We ran PBEsol on r²SCAN geometries on Ir migration by the vacancy mechanism in VN (space group P-6m2) (on V's site, paired with a vacancy of V, rich limits set by the pure elements or spontaneous vacancies, ignoring other compounds) (remark: the same calculation in r2SCAN missed its lab check; diffusion in real samples may be far faster) and found that its Q with thermal equilibrium vacancies (V-rich limit) is 7.19 eV and its Q with thermal equilibrium vacancies (N-rich limit) is 4.43 eV. When Nb diffusion via vacancies in AlCTa2 (space group P63/mmc) (replacing aluminum, with an aluminum-site vacancy as its partner) is calculated with RPBE on r²SCAN geometries (remark: the same calculation in r2SCAN missed its lab check; diffusion in real samples may be far faster), the activation energy of diffusion with equilibrium vacancies, referenced to bulk Al is 3.98 eV. We ran RPBE on r²SCAN geometries on Sc migration by the vacancy mechanism in Ti2AlC (space group P63/mmc) (on Al's site, paired with a vacancy of Al) (remark: the same calculation in r2SCAN missed its lab check; a structure wasn't relaxed in its final electronic state; diffusion in real samples may be far faster) and found that its activation energy of diffusion with equilibrium vacancies, referenced to bulk Al is 3.70 eV. When Ni diffusion via vacancies in N3Nb4 (space group I4/mmm) (Nb-substitutional, in a pair with V_Nb, rich limits at Δμi = 0 or zero vacancy formation energy, whichever is reached first, without other compounds) is calculated with DFT (r2SCAN) (remark: this method missed its lab check; a lower path may be missing; diffusion in real samples may be far faster), the Q with thermal equilibrium vacancies (Nb-rich limit) is 4.83 eV and the Q with thermal equilibrium vacancies (N-rich limit) is 3.20 eV. When Na diffusion via vacancies in AlMo3 (space group Pm-3n) (Mo-substitutional, in a pair with V_Mo, rich limits at Δμi = 0 or zero vacancy formation energy, whichever is reached first, without other compounds) is calculated with PBEsol on r²SCAN geometries (remark: the same calculation in r2SCAN missed its lab check; an upper bound; diffusion in real samples may be far faster), the Q with thermal equilibrium vacancies (Mo-rich limit) is 5.86 eV and the Q with thermal equilibrium vacancies (Al-rich limit) is 5.54 eV. When Os migration by the vacancy mechanism in Ru2Al3 (space group I4/mmm) (on Ru's site, paired with a vacancy of Ru, rich limits set by the pure elements or spontaneous vacancies, ignoring other compounds) is calculated with DFT (r2SCAN) (remark: this method missed its lab check; an upper bound; diffusion in real samples may be far faster), the Q with thermal equilibrium vacancies (Ru-rich limit) is 5.93 eV and the Q with thermal equilibrium vacancies (Al-rich limit) is 4.02 eV. When K diffusion via vacancies in Ni2Si (space group Pnma) (substitutional on the Ni site, paired with a Ni vacancy, b < a < c setting, chemical potentials limited by the elemental phases or spontaneous vacancy formation, competing compounds neglected) is calculated with RPBE on r²SCAN geometries (remark: the same calculation in r2SCAN missed its lab check; an upper bound; diffusion in real samples may be far faster), the Q with thermal equilibrium vacancies (Ni-rich limit) is 2.02 eV and the Q with thermal equilibrium vacancies (Si-rich limit) is 1.25 eV. When Hf diffusion via vacancies in Al (space group Fm-3m) (replacing aluminum, with an aluminum-site vacancy as its partner) is calculated with DFT (r2SCAN) (remark: this method missed its lab check on differences between solutes), the diffusion activation energy at the equilibrium vacancy concentration is 2.16 eV and the activation energy of diffusion at a fixed vacancy concentration is 1.43 eV.